Calculated properties

crystal, symmetry, theory, plasma frequency ωp [eV], r.m.s. Fermi speed [×10⁵ m/s], resistivity–mean free path product (ρλ) [×10⁻¹⁶ Ω m²], minimum unscreened plasma frequency [eV], maximum plasma frequency [eV], ρλ product along the best axis [×10⁻¹⁶ Ω m²]
Ba3YSn2O9, No. 164, DFT (r2SCAN), 1.34, 1.67, 48.9, 1.32, 1.35, 48.5